PBEsol gives Cu_Zn in Ni2AuZn in P4/mmm (1/8 substitution) a substitution energy E_sub of 0.81 eV.